Calculated properties

- (101)-oriented alpha-cristobalite SiO2 with 4.9 Q3 Si-OH surface sites per nm², loss peak (mostly the O-H stretch of OH bonded to Si) in the infrared difference spectrum (after less before, reacting groups only, field normal to the surface, 20 cm-1 line width) of the step O-H* + InMe3 → O-InMe2* + CH4, A_cell = 1.6 nm²: r²SCAN+rVV10 (remark: not checked against measurements; the product may have lower forms) per-cell reduction in infrared intensity IIR, from peak height as a single-line equivalent 8.9 km/mol
- β-Si3N4(0001) with 6.0 NH2 and 6.0 NH per nm², reaction N-SiH2Cl* + N2H4 → N-SiH2(NHNH2)* + HCl (co-reactant's ligand exchange; following N-H* + SiH2Cl2 → N-SiH2Cl* + HCl; the grafted Si is bonded to one NH of the surface), 1.50 nm² cell: transition-state theory on HSE06-D3(BJ)//r²SCAN+rVV10 (remark: r2SCAN+rVV10 missed its lab check on barriers; the products lie above the transition state) lg(k/s⁻¹), adsorbed state → TS, at 300 °C 6.9, lg(k/s⁻¹), adsorbed state → TS, at 400 °C 7.5
- Ti(CH3)Cl3(ads) → Ti(CH2)Cl3(ads) + H(ads) on TiN(100) with mixed N/Ti termination: harmonic transition-state theory on r²SCAN+rVV10//rev-vdW-DF2 (remark: the same calculation in rev-vdW-DF2 missed its lab check on barriers) log10 of the forward rate constant in s⁻¹ at 200 °C -1.3, log10 of the forward rate constant in s⁻¹ at 300 °C 1.1, log10 of the forward rate constant in s⁻¹ at 400 °C 2.8, log10 of the reverse rate constant in s⁻¹ at 300 °C, per site at unit coverages 7.6, log10 of the reaction probability per incident gas molecule at 300 °C 0.0
- a-InGaZnO4 (cooling rate 3 K/ps), O atom (bonded to 1 In, 1 Ga and 1 Zn at 1.86 to 2.15 Å), undefected host, quenched structure no. 5: HSE06 on r²SCAN geometries (remark: such values missed their lab check; a learned potential made the glass) C_Q(¹⁷O) 3.48 MHz
- Al/Ni-terminated NiAl(110) with adsorbed NH2CH2CH2N: rev-vdW-DF2 d_min(N–Al), adsorbate N to surface Al 1.96 Å, d_min(N–Ni), adsorbate N to surface Ni 2.01 Å, maximum N-C bond length within the adsorbate 1.49 Å, carbon–carbon bond length in the adsorbate 1.52 Å
- NbN (P-6m2), neutral Nb vacancy, rich limits set by the pure elements or spontaneous vacancies, ignoring other compounds: r2SCAN (remark: not checked against measurements) E_f (Nb-rich) 3.69 eV, E_f (N-rich) 1.03 eV
- an isolated pair of neutral Li and Ti atoms, lowest electronic state found, the interaction energy over the bare nuclei's repulsion: scalar-relativistic r²SCAN (remark: not checked against measurements; r2SCAN's free Ti atom has a configuration that isn't the lowest in CCSD(T)) ratio of the interatomic potential to the unscreened nuclear Coulomb repulsion at 1.1 Å 0.0143, ratio of the interatomic potential to the unscreened nuclear Coulomb repulsion at 1.2 Å 0.0102, ratio of the interatomic potential to the unscreened nuclear Coulomb repulsion at 1.3 Å 0.00745, ratio of the interatomic potential to the unscreened nuclear Coulomb repulsion at 1.4 Å 0.00560, ratio of the interatomic potential to the unscreened nuclear Coulomb repulsion at 1.5 Å 0.00429, ratio of the interatomic potential to the unscreened nuclear Coulomb repulsion at 1.6 Å 0.00326
- C2H2 adsorbed on the (110) facet of Mo3Si with Si as the terminating layer: detailed balance with unit sticking on r²SCAN+rVV10//rev-vdW-DF2 (remark: the same calculation in rev-vdW-DF2 missed its lab check on binding energies) log10(k_des/s⁻¹) at 200 °C -8.1, log10(k_des/s⁻¹) at 300 °C -3.8, log10(k_des/s⁻¹) at 400 °C -0.7
- clean (0001) surface of ruthenium, MoCl5 adsorbed on a full inhibitor layer of acetic acid (bound by AcOH → C2H3O2* + ½ H2; 7.6 per nm²), less one molecule per cell,, slab cell with a surface area of 1.57 nm²: transition-state theory on rev-vdW-DF2//r²SCAN+rVV10 (remark: not checked against measurements; the adsorbed precursor is ionized, so this holds only at about one per cell; with estimated vibrations) activation energy for molecular desorption from the Arrhenius equation at 400 °C 1.34 eV, base-10 logarithm of the rate constant for desorption of the intact molecule in s⁻¹ at 250 °C 3.9, base-10 logarithm of the rate constant for desorption of the intact molecule in s⁻¹ at 400 °C 6.8, base-10 logarithm of the rate constant for desorption of the intact molecule in s⁻¹ at 550 °C 8.6
- Al,Si-codoped polar orthorhombic (Pca2_1) Hf0.5Zr0.5O2 with Al on 6.25% and Si on 3.12% of the cation sites and compensating vacancies on 1.56% of the O sites, zero pressure, single Zr15Hf14Al2SiO63 SQS realization, lowest switching path found with all atoms free to move independently, 32 f.u.: HSE06 on r²SCAN+rVV10 geometries (remark: the polar phase is strongly distorted) calculated energy band gap (at the transition state) 5.17 eV
- He–F pair (neutral atoms, isolated), lowest-energy state found, with respect to the isolated atoms: scalar-relativistic MP2 (remark: not checked against measurements) interaction energy ΔE_int at 0.05 Å 3830.4 eV, interaction energy ΔE_int at 0.07 Å 2469.3 eV, interaction energy ΔE_int at 0.1 Å 1502.0 eV, interaction energy ΔE_int at 0.125 Å 1073.8 eV, interaction energy ΔE_int at 0.15 Å 799.0 eV, interaction energy ΔE_int at 0.2 Å 473.4 eV
- C14 Laves phase KAg2, at the r2SCAN equilibrium geometry: r²SCAN + Boltzmann transport with a constant mean free path (remark: this method missed its lab check) apparent carrier concentration from the magnitude of the mean Hall coefficient at 295 K 2.95 ×10²² cm⁻³, Hall mobility per nm of mean free path at 295 K 1.04 cm² V⁻¹ s⁻¹
- amorphous In-Ga-Zn oxide (In:Ga:Zn = 1:1:4), O atom (bonded to 1 In, 1 Ga and 2 Zn; 3.97 Å from the defect) at interstitial H (charge +1; as a hydroxyl; nearest metals Ga at 2.5 Å, Zn at 2.5 Å, Zn at 2.5 Å, Zn at 2.6 Å and Zn at 2.9 Å): r2SCAN (remark: not checked against measurements; a learned potential made the glass; without the cell's charged background, about 0.2 eV higher per unit of positive charge; with the core hole its sign may differ) O 1s binding energy shift in the initial-state approximation, relative to the O mean in the pristine film 0.35 eV, change in the atom's initial-state O 1s binding energy on introducing the defect 0.25 eV
- substitutional Cl on the O site in amorphous In-Ga-O (In:Ga = 1:2), O site, d(O–Ga) = 1.94, 1.97 Å and d(O–In) = 2.19 Å in the pristine structure, EF = E_CBM, chemical potentials from ½Cl2 and ½O2: HISS (remark: a learned potential made the glass; not checked against measurements; one site in one model; includes a lasting rearrangement of the glass) energy required to form the defect in charge state -1 2.42 eV
- amorphous In-Ga-Zn oxide (In:Ga:Zn = 3:2:1), O atom (bonded to 1 In, 1 Ga and 1 Zn at 1.85 to 2.09 Å), defect-free, quenched sample 2: r2SCAN (remark: such values missed their lab check; a learned potential made the glass) C_Q(¹⁷O) 5.55 MHz, quadrupolar asymmetry 0.62
- clean Si0.25Ge0.75(001)-2×1, band of the Si-Ge stretch of GeH3 bonded to Si (mixed with the motion of the slab's own bonds; one mode per cell) at the reacting site after the step GeH4(g) → GeH3* + H* (at the two atoms of one dimer (bare Si and bare Si)), 2.5 nm² cell: PBEsol (remark: the product may have lower forms) harmonic frequency 404 cm⁻¹